DFT results

SrRhIrAs2 (space group I-4m2) / r²SCAN / minimum Ir–As interatomic distance: 2.45 Å / minimum Rh–As interatomic distance: 2.45 Å / minimum Sr–As interatomic distance: 3.31 Å
MnCr2Se3S (space group Cm) / r2SCAN shifted to the HSE06 gap / long-wavelength limit of the optical refractive index n_∞: 3.20 / high-frequency dielectric constant: 10.3 / refractive index n (λ = 589 nm): 4.26 / birefringence Δn at long wavelengths: 0.111 / birefringence at 589 nm: 0.272 / direct absorption onset at α = 1 μm⁻¹: 1.61 eV
Ni5ScSb (space group P4/mmm) / r²SCAN / occupation n_5p per Sb atom: 3.7 / E_F-referenced center of mass of the occupied Sb 5p partial DOS: -4.40 eV
In4PdIrSc2 (space group Amm2) / r²SCAN / cell volume per atom: 20.5 Å³ per atom